## La₅Ti₂O₁₂ (C2/m, no. 12)
HISS results
electronic density of states near the Fermi level (within about 0.4 eV): 0.550 states/eV per atom

## Ag₃PS₄ (Pmn2₁, no. 31), Cr atom occupying a P lattice site, substituted fraction x = 1/4
DFT-PBEsol results
net magnetic moment of the simulation cell (spin only): 1 μ_B
maximum site-projected spin moment: 1.006 μ_B

## Zr2VCo3 (R-3m), neutral V-on-Zr antisite, 24-atom cell, from the pure elements
MS-PBEl results
remark: doubtful: it includes the strain energy of another functional's geometry
defect formation energy: 0.4 eV

## Ga₄AlSb₅(100) (I-4m2, no. 119), film thickness 6.5 Å
hybrid DFT (HSE06) results
valence band maximum below the vacuum level: 5.0 eV

## Au₅Ag₄Ge(101) (P4/mmm, no. 123), film thickness 11.4 Å
DFT-PBEsol results
electron work function: 4.8 eV

## Ta₂Mo₂Se₇Te (Pm, no. 6), neutral Mo-on-Ta antisite (next to 4 Se and 2 Te), 24 atoms per supercell
r²SCAN+D3(BJ) results
electronic density of states near the Fermi level (within about 0.4 eV): 0.480 states/eV per atom

## CaLa₂Ni₄Ga₂(110) (C2/m, no. 12), film thickness 7.6 Å
DFT (r2SCAN) results
E_surf: 1.2 J m-2

## CuGe3As4 (Pmn21), Sb substituting for As (site 1 of 3), 1 in 16
vdW-DF2 results
remark: doubtful: it includes the strain energy of another functional's geometry
substitution energy E_sub: 0.2 eV